Calculated properties

Co1 Cr1 La2 O6 [P21/c] by HSE06 => formation energy per atom -2.75 eV per atom
Au2 Hg1 S2 [P212121] by r2SCAN+rVV10 => formation energy per atom -0.14 eV per atom
O1 S1 Ti2 [P63/mmc] by PBE => formation energy per atom -1.78 eV per atom
iridium trioxide [Pnma] by r2SCAN+rVV10 => formation energy per atom -0.62 eV per atom
Al1 Dy1 Pt2 Si1 [P4/nmm] by PBE => formation energy per atom -1.12 eV per atom
Mg3ZnO4 [Cmmm] by r2SCANh => formation energy per atom -2.64 eV per atom
cesium trifluoride [I-42d], spin-paired calculation by r2SCAN => formation energy per atom -1.51 eV per atom
Al1 Pt3 Sc3 Si2 [P-62m] by r2SCAN => formation energy per atom -1.24 eV per atom
LiCON [Pca21] by r2SCAN => formation energy per atom -0.97 eV per atom
Ac2 Cr1 Ni1 O6 [C2/m] by r2SCAN+U => formation energy per atom -2.86 eV per atom
As2 Be3 Na4 Si3 [Pmm2] by r2SCAN+rVV10 => formation energy per atom -0.26 eV per atom
Ba2 Bi1 Nb1 O6 [R-3] by PBE => formation energy per atom -2.46 eV per atom